First-principles data

chalcopyrite CuAlS2 / HSEsol / net magnetic moment μ 0.00 μ_B/atom
Ti5Ni3 [P63/mcm] / r2SCAN / net magnetic moment μ 0.00 μ_B/atom